## InGaAl3P5 in R3m
DFT-LDA results
theoretical energy band gap: 1.0 eV